formula & case & functional & remark & IR intensity per cell with the field normal to the surface [km/mol] \\
\hline
low-cristobalite SiO$_2$(101) (single-silanol coverage: 4.9 nm⁻²) & band of the Si-Cl stretch of Cl bonded to Si (one mode per cell) at the reacting site after the step O-H* + SiMe3Cl → O-SiMe2Cl* + CH4, cell covering 1.6 square nanometres & GGA-PBEsol & not checked against measurements; the product may have lower forms; less sure, as it couples to atoms that were held & 2.6 \\
β-Si3N4(0001) with 6.0 NH2 and 6.0 NH per nm² & band of the symmetric N-H stretch of NH2 bonded to Hf (3 modes per cell) at the reacting site before the step N-H* + N-Hf(NH2)3* → (N)2Hf(NH2)2* + NH3 (earlier: HfCl4 binds at N-H and loses Cl as HCl, then NH3 replaces the grafted group's Cl with NH2, releasing HCl (three times)), 1.5 nm² cell & r2SCAN+rVV10 & not checked against measurements & 0.3 \\